When a (110)-oriented slab of MgScZr2 (ca. 9 Å thick, outermost magnesium exchanged for zinc) is calculated with r²SCAN, the density of states within about 0.2 eV of the Fermi level is 1.270 states/eV per atom.